DFT results

polar orthorhombic (Pca21) HfO2 with Mg on 6.25% of the cation sites and compensating vacancies on 3.12% of the O sites ((111) epitaxial film, +2% biaxial strain, alloy modeled by one Hf30Mg2O62 SQS) was studied in r²SCAN (remark: not checked against measurements), where its average low-frequency dielectric constant at constant strain equals 24.3, its static dielectric constant normal to the film at fixed strain equals 24.0, its mean high-frequency relative permittivity equals 4.56, its εa at fixed strain (static, long axis) equals 20.6, its b-axis static k value at fixed strain equals 25.6 and its static dielectric constant along the polar c axis at fixed strain equals 26.8.
A free-standing (11-20) nanofilm (thickness 1.17 nm) of hexagonal tungsten carbide (WC) (P-6m2) (number of atomic layers N = 8) was studied in PBEsol on rescaled r2SCAN geometries (remark: this method missed its lab check on elements' work functions), where its work function Φ equals 4.74 eV.
Within LAK on r2SCAN geometries, an In atom (bonded to 5 O; 2.77 Å from the defect) at interstitial H (charge +1; as a hydroxyl; nearest metals Zn at 2.4 Å, Ga at 2.4 Å, In at 2.4 Å, Ga at 2.8 Å and In at 2.8 Å) in amorphous indium gallium zinc oxide with an atomic ratio of In:Ga:Zn = 1:2:1 (remark: such values missed their lab check, which had only other elements; a learned potential made the glass) is found to have a ¹¹⁵In C_Q of -164 MHz.
Within rev-vdW-DF2//r2SCAN+rVV10, the reaction Ru(dmbd)(CO)3 → Ru(dmbd)(CO)2* + CO* (Ru(dmbd)(CO)3 = tricarbonyl(2,3-dimethylbutadiene)ruthenium) at a full inhibitor layer of butylphosphonic acid (bound by BuPO3H2 → PC4H10O3* + ½ H2; 5.6 per nm²) on bare TiN(100) (1.78 nm² cell) (remark: not checked against measurements; a surface atom is drawn up, over an unknown barrier; from a constrained structure, not a true saddle; its electronic state is in doubt) is found to have a transition-state energy relative to the separated reactants of 10.85 eV, a transition-state energy relative to the adsorbed state of 11.24 eV and a transition-state energy difference between the inhibited and uninhibited surfaces (inhibited − uninhibited, each at its best site) of 11.41 eV.
Within r2SCAN+rVV10, the reaction N-H* + Hf(NO3)4 → N-Hf(NO3)3* + HNO3 on β-Si3N4(0001) slab carrying 6.0 OH and 6.0 NH surface groups per nm² (supercell area of 1.50 nm²) (remark: other bonds change too; the slab has a lower form) is found to have a bond distance of the new Hf-N bond in the final state of 2.30 angstrom.
MoHCp2 adsorbed on Si-terminated tetragonal MoSi2(112) was studied in rev-vdW-DF2, where its molybdenum–hydrogen bond length in the adsorbate equals 1.80 angstrom.
the gas-phase DEA reaction TaO2I + e⁻ → TaOI⁻ + O was studied in r2SCAN-D4//ωB97X-D3(BJ) (remark: not checked against measurements), where its thermodynamic threshold (T = 0 K) equals 5.25 eV.
Within HSE06, the Sn–vacancy complex (Sn_Hf–V_O) in monoclinic hafnia (O site with Hf coordination number 3 and average bond distance 2.08 Å, supercell moment 0 μB for charge 0, 1 μB for charge -1) (remark: such energies were too low in their lab check) is found to have an optical ionization energy (vertical) for electron detrapping from charge -1 of 1.98 eV.
Within r2SCAN + Boltzmann transport with electron-phonon scattering, tetragonal Sc2BC2 (I4/mmm) (remark: this method missed its lab check on Hall coefficients for a constant mean free path) is found to have an ordinary RH (B ∥ a, B → 0, 295 K) of -0.220 ×10⁻¹⁰ m³/C, a RH (ordinary, B → 0, B ∥ c, T = 295 K, negative if electron-like) of -0.622 ×10⁻¹⁰ m³/C, a low-field ordinary Hall constant at 295 K, averaged over field directions (positive if hole-like) of -0.354 ×10⁻¹⁰ m³/C and a phonon-limited Hall mobility at 295 K from direction-averaged transport coefficients of 1.8 cm²/(V s).
An O atom (in CO; bonded to C) of the adsorbed product of the step Mo(CO)6 → Mo(CO)5* + CO* on bare Al(111) (coverage 0.91 per nm²) was studied in PBEsol ΔSCF on r2SCAN+rVV10 geometries (remark: not checked against measurements; the product may have lower forms), where its chemical shift ΔEb of the O 1s photoelectron line against C-bonded O in Mo hexacarbonyl vapour, on adding the substrate's work function before adsorption equals -3.04 eV.
The F–F complex (F_O–F_O) in sapphire (aluminum oxide) (charge 0, atom: O with 4 Al at 1.79 to 2.06 Å, 3.1 Å from the defect) was studied in HSE06 ΔSCF on r2SCAN geometries (remark: such values missed their lab check), where its O 1s binding energy shift with respect to the pristine bulk equals -1.07 eV.
The ligand transfer F* + Si(CH3)4 → CH3* + SiF(CH3)3, which hands CH3 to a top Al atom (originally bonded to 4 F and 2 O) on non-crystalline AlOF (cell area 1.39 nm²) was studied in r2SCAN+rVV10 (remark: this method missed its lab check on barriers; one site of one small amorphous model; the starting site has a lower form), where its intrinsic barrier from the adsorbed state equals 2.04 eV, its transition-state energy relative to the separated reactants equals 1.42 eV, its reverse barrier height referenced to the adsorbed products equals 1.01 eV and its overall barrier height with desorption, max(Ej − Ei) for state j after state i equals 2.04 eV.
H-for-O substitution in the amorphous HfO2 layer of an Pt(111)-electrode stack (1.9 Å from the terminating plane of the electrode at interface 1, local bonding 2 Hf + 1 Pt, density per area 9.9×10¹³ cm⁻²) was studied in LAK (remark: one site in one model; the defect moves or rebonds away from this site; includes a wider rearrangement of the stack; run without spin; not checked against measurements), where its E_f at the electrode's EF (H2 and O2 molecule references) equals 1.67 eV.
The reaction EtSH → C2H5S* + H* (by C-H scission; EtSH = ethanethiol) on bare W(110) surface (supercell area of 1.13 nm²) was studied in r2SCAN+rVV10 (remark: this method missed its lab check on barriers), where its transition-state energy relative to the adsorbed state equals 0.66 eV and its transition-state energy relative to the separated reactants equals -1.36 eV.
Within ωB97X-D3(BJ), gaseous IrH (name: iridium monohydride) is found to have a Hirshfeld charge of the iridium atom of 0.06 e, a Hirshfeld charge of the hydrogen atom of -0.06 e, a Hirshfeld spin density on Ir of 2.00 and a Hirshfeld spin density on H of -0.01.
Within r2SCAN on r2SCAN+rVV10 geometries, a C atom (bonded to O and 2 C) of intact adsorbed hexafluoroacetylacetone (enol) on bare C54-phase TiSi2(001) (adsorbate coverage of 0.64 per nm²) (remark: the thin slab distorts; the surface is metastable, as it has a lower form) is found to have a ground-state q_Bader(C) of 0.57 e, a net Bader charge of the core-ionized carbon atom, core-hole charge included of -0.45 e and a core-hole-induced increase in the adsorbate's Bader electron count (overestimates CT) of 0.78.
Within a collision-limit estimate on r2SCAN-D4//PBE0-D3(BJ), the gas-phase reaction ReCp(CO)2(PEt3) → ReCp(CO)2 + PEt3 (remark: not checked against measurements) is found to have an upper bound on log10(k∞/s⁻¹) at 200 °C of -13.2, an upper bound on log10(k∞/s⁻¹) at 300 °C of -7.3 and an upper bound on log10(k∞/s⁻¹) at 400 °C of -3.2.
the reaction Ir(MeCp)(chd)* → Ir(chd)* + (MeCp)* on Ir(111) (chd: 1,3-cyclohexadiene) was studied in rev-vdW-DF2 (remark: this method puts whole depositions too far uphill), where its energy of reaction with all species adsorbed separately equals -2.94 eV.
the reaction of adsorbed SiF with adsorbed H to form adsorbed HF and adsorbed Si on rhodium (111) was studied in r2SCAN+rVV10//rev-vdW-DF2 (remark: not checked against measurements; the slab's lower magnetic state isn't used), where its energy of reaction with all species adsorbed separately equals 2.21 eV.
Within ωB97M-V//r2SCAN+rVV10, the reaction SiCl2(g) + H* → SiHCl2* (insertion in a surface bond) at a surface Ge atom on H-covered Ge(001)-2×1 (2.56 nm² cell) (remark: not checked against measurements) is found to have an adsorption energy before reaction (negative if bound) of -0.58 eV and a reaction energy with the separated reactants as the zero of energy, to the product of -2.00 eV.
50% Zr-substituted polar orthorhombic HfO2 (Pca21) with layer-by-layer dopant filling of adjacent cation planes normal to a (σ = 0, Hf16Zr16O64 supercell) was studied in r²SCAN (remark: not checked against measurements), where its Hill bulk modulus, BH equals 214 GPa and its G_VRH equals 113 GPa.
a free pair of neutral helium and technetium atoms (head-on impact, CM-frame energies, lowest electronic state obtained) was studied in scalar-relativistic MP2 (remark: not checked against measurements), where its turning-point distance for a collision energy of 1000 eV equals 0.2653 angstrom and its turning-point distance for a collision energy of 3000 eV equals 0.1491 angstrom.
MoOBr(ads) on Mo(110) was studied in RPBE//rev-vdW-DF2 (remark: the same calculation in rev-vdW-DF2 missed its lab check on binding energies), where its harmonic free energy of adsorption at 10 Pa and 200 °C equals -3.12 eV, its harmonic free energy of adsorption at 10 Pa and 300 °C equals -2.82 eV and its harmonic free energy of adsorption at 10 Pa and 400 °C equals -2.53 eV.
the gas-phase reaction Mo(cyclo[CH2CHCHCHCHCHCH])(CO)2 + Si(OH)(NH2)3 → MoH(cyclo[CH2CHCHCHCHCHCH])(OSi(NH2)3)(CO)2 (second reactant: a molecular model of a silanol on nitride; surface modeled: silicon nitride) was studied in ωB97M-V//ωB97X-D3(BJ) (remark: not checked against measurements), where its activation enthalpy at 298 K relative to the separated reactants on the singlet surface equals 5.5 kJ mol⁻¹.
Within HSE06, an O vacancy in amorphous InGaZnO4 (cooled at 270 K/ps) (mean over 5 sites with 1 In + 1 Ga + 2 Zn around the O site) (remark: a learned potential made the glass; probably too shallow; leaves out levels buried in the valence band; some of its traps are shallow in r2SCAN, and may ionise in a larger cell) is found to have an occupied defect Kohn–Sham eigenvalue relative to the CBM, charge 0 of -1.26 eV.
Within r2SCAN+rVV10, a surface Ni atom (bonded to 6 Al and 3 Ni, and to C of the adsorbate; 0.1 Å below the adsorbate-free surface's top heavy atom) beside intact adsorbed HCHO on bare NiAl(110) (coverage 1.08 per nm²) is found to have a shortest Ni–Al bond of 2.34 angstrom, a largest bonded Ni–Al distance of 2.75 angstrom, a shortest Ni–Ni bond length of 2.70 angstrom, a longest Ni–Ni bond length of 2.89 angstrom and a length of the Ni-C bond to the adsorbed species of 1.93 angstrom.
Mg on a lattice site in diamond (carbon) (q = -2, defect density 1×10²⁰ cm⁻³, without phonon-carrier scattering) was studied in r2SCAN + T-matrix and Boltzmann transport (remark: this method missed its lab check on dopants that give free carriers), where its ⟨τph-def⁻¹⟩ at 4 THz (mass difference only) equals 0.047 ns⁻¹, its ⟨τph-def⁻¹⟩ at 6 THz (mass difference only) equals 0.27 ns⁻¹, its ⟨τph-def⁻¹⟩ at 8 THz (mass difference only) equals 1.0 ns⁻¹, its ⟨τph-def⁻¹⟩ at 12 THz (mass difference only) equals 10 ns⁻¹, its ⟨τph-def⁻¹⟩ at 16 THz (mass difference only) equals 64 ns⁻¹ and its ⟨τph-def⁻¹⟩ at 24 THz (mass difference only) equals 49 ns⁻¹.
an extra Ga atom in organosilicate glass (SiCOH) with one methyl group to each Si (in the 0 charge state, mean over the most stable site of each cell) was studied in HSE06 on r2SCAN geometries (remark: not checked against measurements; the glass is a bond-switching model), where its solution energy relative to a free gallium atom equals -0.05 eV.
the gas-phase reaction BMe(NH2)2 → BMe(NH2) + NH2 was studied in CCSD(T)//PBE0-D3(BJ) (remark: not checked against measurements), where its bond strength as the dissociation enthalpy at T = 298 K equals 528.4 kJ mol⁻¹.
W on a lattice site in silicon (Si) (total spin moment of 2 μB in the 0 charge state and 1 μB in the -1 charge state) was studied in DD-r2SCAN (remark: such values missed their lab check), where its optical ionization energy (vertical) for electron detrapping from charge -1 equals 0.11 eV, its vertical optical emission energy, defect to valence band, charge -1 before capture equals 1.03 eV and its vertical photoionization energy for hole emission from charge state 0 equals 1.14 eV.
Within r2SCAN-D4//ωB97X-D3(BJ), H⁻ formation from gaseous Si3H8 by electron-induced ion-pair dissociation, leaving SiH(SiH3)2⁺ (remark: not checked against measurements) is found to have a thermodynamic threshold (T = 0 K) of 10.37 eV.
Within transition-state theory on r2SCAN+rVV10, the reaction Si-O + NH3 → Si-NH2 + H-O of one molecule with one Si-O bond in non-crystalline SiO2 (for cleavage of one 1.63 Å bond selected for a low transition-state energy, where the attacked Si has 4 O neighbors and the departing O has 2 Si neighbors, with an Si–O–Si angle of 143°) (remark: not checked against measurements; a learned potential made the glass; other bonds change too; may be several orders of magnitude too high; no tunnelling or back reaction) is found to have a log10 of the reaction rate per bond in s⁻¹ at 25 °C, in equilibrium with the gas at 1 bar of -2.7.